| compound | case | functional | remark | segregation energy from the sixth atomic layer to an adatom's place (negative if favourable) [eV] | segregation energy from the 6th to the 2nd atomic layer, negative if favorable [eV] | segregation energy to the 4th atomic layer from the 6th (negative = energetically favored) [eV] |
|---|---|---|---|---|---|---|
| GaN (000-1) surface, 2×2, Ga adatoms, otherwise adsorbate-free | neutral Mg atom on Ga's site, periodic surface cell, 1.05 nm² | r²SCAN+rVV10 | this method missed its lab check; may include the trapping of the dopant's carrier; the polar slab has an unscreened field | -2.36 | -1.54 | -0.27 |